Simulation summary

## MoAl₂Sr₃O₉ (P-3m1, #164), neutral Sr vacancy (site 2 of 2), 45-atom cell
TM results
M_tot per cell: 2 Bohr magnetons
max. atomic spin moment m_s: 0.274 Bohr magnetons

## BiRhBaO₆ (P312, #149), neutral native Bi interstitial, 27-atom cell
r2SCAN meta-GGA results
M_tot per cell: 1 Bohr magnetons
max. atomic spin moment m_s: 0.203 Bohr magnetons

## hafnia (Pca2₁, #29), Ca replacing Hf, 1 in 8
optB88-vdW results
M_tot per cell: 1.999 Bohr magnetons
max. atomic spin moment m_s: 0.412 Bohr magnetons

## Ge₂Bi₂S₂Te₃ (R3m, #160), neutral Te vacancy (next to 6 Bi), 36-atom cell
r²SCAN+rVV10 results
M_tot per cell: 0.068 Bohr magnetons
max. atomic spin moment m_s: 0.023 Bohr magnetons

## Co₇RuTa₃Ti (R3m, #160), Pd replacing Ru, 1 in 4
r2SCAN meta-GGA results
remark: doubtful
M_tot per cell: 40.45 Bohr magnetons

## AgNCO (P2₁/m, #11), Ru replacing Ag, 1 in 8
r²SCAN+rVV10 results
M_tot per cell: 3 Bohr magnetons

## V₂CaO₅ (Pmmn, #59), Ir replacing vanadium, 1 in 8
DFT (PBEsol) results
M_tot per cell: 0.000 Bohr magnetons
max. atomic spin moment m_s: 0.738 Bohr magnetons

## TaLu₂YO₇ (Cmcm, #63), Hf replacing Lu, 1 in 8
DFT (PBEsol) results
M_tot per cell: 1 Bohr magnetons
max. atomic spin moment m_s: 0.145 Bohr magnetons